Simulation summary

orthorhombic LiSi2N3 (space group Cmc2_1), Fe-for-Li substitution
functional: DD-RSH-CAM
transition level above valence band (+2/+1): 1.51 eV
transition level below conduction band (+2/+1): 6.14 eV
transition level above valence band (+1/0): 5.41 eV
transition level below conduction band (+1/0): 2.25 eV
transition level above valence band (0/-1): 6.52 eV
transition level below conduction band (0/-1): 1.14 eV

Sr3CaO4 (space group Cmmm), La on Sr's site, site 4f at 0.25 0.25 0.5, in the growth that favours it most
functional: r²SCAN with HSE06 band edges
formation energy with Fermi level at valence band top (charge +1): -4.11 eV
formation energy with Fermi level at valence band top (charge 0): 0.69 eV

rhombohedral Y3ScO6 (space group R-3), vacancy on the Y sublattice
functional: r²SCAN with HSE06 band edges
unpaired electrons (charge +1): 0.00
unpaired electrons (charge 0): 1
unpaired electrons (charge -1): 0.00
unpaired electrons (charge -2): 1
unpaired electrons (charge -3): 0.00

perovskite TmVO3 (121), outermost layer 2 O, subsurface 2 O and O, from the bulk band edges
functional: HSE06
remark: 4f levels left out
electron affinity: 2.66 eV

monoclinic lutetium niobate (010) (space group P2/c), outermost layer 2 O, subsurface Lu, from the bulk band edges
functional: HSE06
ionization potential: 8.60 eV

4H-germanium (space group P6_3/mmc), Cu at an interstitial site, at the allowed chemical potentials that minimize its formation energy
functional: r²SCAN with HSE06 band edges
formation energy with Fermi level at valence band top (charge +1): 1.70 eV
formation energy with Fermi level at valence band top (charge 0): 2.26 eV
formation energy with Fermi level at valence band top (charge -1): 2.93 eV

fluorite-type nickel disilicide, V_{Si}-mediated P_{Si} diffusion
functional: r2SCAN
migration barrier (in all three dimensions): 1.45 eV
top of the highest hop in which the guest moves: 1.08 eV

tetragonal SrPdF4 (101) (space group I4/mcm), outermost layer F, subsurface Pd, from the bulk band edges
functional: HSE06
electron affinity: 4.03 eV